NaH4F5 in I4_1/a, No. 88 was studied in r2SCAN shifted to the HSE06 gap, where its n⊥c (λ = 589 nm) equals 1.30 and its refractive index at 589 nm for light polarized along c equals 1.29.
Within r2SCAN shifted to the HSE06 gap with spin–orbit coupling, TlYBeF6 in P21/m is found to have a refractive index n at 42° from [100] (λ = 589 nm) of 1.64, a n(589 nm) at 19° from c of 1.65 and a refractive index nb at 589 nm of 1.66.
Within r2SCAN shifted to the HSE06 gap, MgAs2O4 in P4_2/mbc, No. 135 is found to have a n⊥c (λ = 589 nm) of 1.91 and a refractive index at 589 nm for light polarized along c of 2.03.
Within r2SCAN+rVV10 shifted to the HSE06 gap, Pb2GeBr6 in P-31m, No. 162 is found to have a n⊥c (λ = 589 nm) of 2.42 and a refractive index at 589 nm for light polarized along c of 2.32.
NaMgBr2Cl in Cmcm was studied in r2SCAN shifted to the HSE06 gap, where its refractive index at 589 nm for light polarized along a equals 1.82, its refractive index nb at 589 nm equals 1.81 and its refractive index at 589 nm for light polarized along c equals 1.79.
Within r2SCAN+rVV10 shifted to the HSE06 gap, Tl3NpBr7 in Cm, No. 8 is found to have a n(589 nm) at 30° from c of 2.34, a refractive index nb at 589 nm of 2.47 and a refractive index n at 50° from [100] (λ = 589 nm) of 2.72.
Within r2SCAN shifted to the HSE06 gap, Na2CuSbS3 in P2_1/c, No. 14 is found to have a refractive index nb at 589 nm of 2.56, a refractive index at 589 nm approximately along c* of 2.64 and a refractive index n at 4° from [100] (λ = 589 nm) of 3.79.
C16H13BrFN3O2S in P-1 was studied in r2SCAN+rVV10 shifted to the HSE06 gap, where its refractive index n at 33° from [100] (λ = 589 nm) equals 1.55, its refractive index for 589 nm light polarised at an angle of 30° to the b-axis equals 1.94 and its n(589 nm) at 31° from c equals 2.48.
Within r2SCAN shifted to the HSE06 gap with spin–orbit coupling, PbAt2 in R-3m, No. 166 is found to have a n⊥c (λ = 589 nm) of 3.45 and a refractive index at 589 nm for light polarized along c of 3.66.
CsAt2 in I4/mmm was studied in r2SCAN+rVV10 shifted to the HSE06 gap, where its n⊥c (λ = 589 nm) equals 1.94 and its refractive index at 589 nm for light polarized along c equals 6.69.
C26H18Br4CuN4O2 in P-1 was studied in r2SCAN+rVV10 shifted to the HSE06 gap, where its refractive index for 589 nm light polarised at an angle of 53° to the b-axis equals 1.68, its n(589 nm) at 39° from c equals 1.96 and its refractive index n at 26° from [100] (λ = 589 nm) equals 2.40.
Within r2SCAN shifted to the HSE06 gap, La6MnSn2S14 in P3, No. 143 is found to have a n⊥c (λ = 589 nm) of 2.65 and a refractive index at 589 nm for light polarized along c of 2.64.
In experiments on HgI2 (P42/nmc), the refractive index is 2.748 (at 589 nm, in the basal plane, red form) and the refractive index is 2.455 (at 589 nm, along c, red form). beta-mercuric iodide was studied in r2SCAN+rVV10 shifted to the HSE06 gap, where its refractive index at 589 nm for light polarized along a equals 2.16, its refractive index nb at 589 nm equals 2.57 and its refractive index at 589 nm for light polarized along c equals 2.61.
In experiments on CdI2 (phase not stated), the refractive index is 2.7 (at 600 nm). 6H-CdI2 in P3m1 was studied in r2SCAN+rVV10 shifted to the HSE06 gap, where its n⊥c (λ = 589 nm) equals 2.35 and its refractive index at 589 nm for light polarized along c equals 2.32.
Within r2SCAN+rVV10 shifted to the HSE06 gap, C13H11BrO5 in P-1, No. 2 is found to have a n(589 nm) at 27° from c of 1.56, a refractive index n at 16° from [100] (λ = 589 nm) of 1.82 and an index of refraction at 589 nm for light polarized almost perpendicular to the ac-plane of 2.14.
Within r2SCAN+rVV10 shifted to the HSE06 gap, CsPuHCl6 in P1 is found to have a refractive index for 589 nm light polarised at an angle of 48° to the b-axis of 1.69, a refractive index n at 39° from [100] (λ = 589 nm) of 1.78 and a n(589 nm) at 33° from c of 1.80.
Within r2SCAN+rVV10 shifted to the HSE06 gap, KHIBr in Pm, No. 6 is found to have a refractive index n at 31° from [100] (λ = 589 nm) of 1.62, a refractive index nb at 589 nm of 1.63 and a n(589 nm) at 41° from c of 1.94.
RbFeInCl6 in C2, No. 5 was studied in r2SCAN+U+rVV10 shifted to the HSE06 gap, where its n(589 nm) at 11° from c equals 1.73, its refractive index nb at 589 nm equals 1.75 and its refractive index n at 11° from [100] (λ = 589 nm) equals 1.76.
Within r2SCAN+rVV10 shifted to the HSE06 gap, K2Er2NpSe6 in C2/m, No. 12 is found to have a refractive index at 589 nm normal to the ab plane of 2.21, a refractive index n at 12° from [100] (λ = 589 nm) of 2.49 and a refractive index for 589 nm light polarised at an angle of 12° to the b-axis of 2.49.
Within r2SCAN+rVV10 shifted to the HSE06 gap, BaLaAuS3 in Cmcm, No. 63 is found to have a refractive index at 589 nm for light polarized along a of 2.75, a refractive index nb at 589 nm of 2.65 and a refractive index at 589 nm for light polarized along c of 2.71.
Within r2SCAN+rVV10 shifted to the HSE06 gap, Cs3YU2Te6 in C2/m, No. 12 is found to have a refractive index nb at 589 nm of 2.22, a refractive index at 589 nm for light polarized along a of 2.23 and a refractive index at 589 nm normal to the ab plane of 2.36.
In2NbCl4F2 in C2/m, No. 12 was studied in r2SCAN+rVV10 shifted to the HSE06 gap, where its n(589 nm) at 40° from c equals 2.02, its index of refraction at 589 nm for light polarized almost perpendicular to the ac-plane equals 2.19 and its refractive index n at 32° from [100] (λ = 589 nm) equals 2.25.
Within r2SCAN+rVV10 shifted to the HSE06 gap, Cs2PuI2Br4 in I4/mmm is found to have a n⊥c (λ = 589 nm) of 2.08 and a refractive index at 589 nm for light polarized along c of 2.24.
Within r2SCAN+rVV10 shifted to the HSE06 gap, KMgAsI6 in P312, No. 149 is found to have a n⊥c (λ = 589 nm) of 2.57 and a refractive index at 589 nm for light polarized along c of 2.45.